[ωB97M-V//r²SCAN+rVV10] a-SiO2 with an OH site density of 4.1 sites/nm², reaction O-[C6H15Si]* + MoO2Cl2 → O-MoOCl2(O[C6H15Si])* at a full inhibitor layer of butyl(dimethylamino)dimethylsilane (bound by SiMe2(nBu)(NMe2) + H* → SiC6H15* + C2H7N; 2.1 per nm²), less one molecule per cell,, supercell area of 1.45 nm² (remark: not checked against measurements; an unconfirmed saddle; one patch of a glass that a learned potential made; the slab has a lower form): transition-state energy (relative to the separated reactants) = 0.88 eV, activation barrier (from the adsorbed state) = 1.55 eV
[rev-vdW-DF2//r²SCAN+rVV10] clean Ru(0001) surface, reaction Hf(OtBu)4 → C16H35HfO4* + H* (by C-H scission; Hf(OtBu)4 = tetrakis(tert-butoxo)hafnium) at a full inhibitor layer of butanal (bound by butanal → C4H7O* + ½ H2; 3.8 per nm²), less one molecule per cell,, supercell area of 1.57 nm² (remark: not checked against measurements): transition-state energy (relative to the separated reactants) = 0.09 eV, activation barrier (from the adsorbed state) = 1.09 eV, shift of the transition-state energy by the inhibitor (inhibited less uninhibited surface, each at its best site) = 1.64 eV, reaction energy (from the separated reactants to the adsorbed products) = -0.56 eV
[r²SCAN+rVV10] a-Si3N4 with 4.3 NH2/nm² and 4.3 NH/nm², reaction Ru(tmm)(CO)3 → Ru(tmm)(CO)2* + CO (Ru(tmm)(CO)3 = tricarbonyl(trimethylenemethane)ruthenium) at a full inhibitor layer of hexafluoroacetylacetone (enol) (bound by Hhfac + NH2* → C5HO2F6* + NH3; 1.7 per nm²), supercell area of 1.16 nm² (remark: not checked against measurements; an unconfirmed saddle; its edge-sharing tetrahedra may be unusually reactive; one patch of a glass that a learned potential made; the slab has a lower form): transition-state energy (relative to the separated reactants) = 1.94 eV, activation barrier (from the adsorbed state) = 2.50 eV, shift of the transition-state energy by the inhibitor (inhibited less uninhibited surface, each at its best site) = 1.03 eV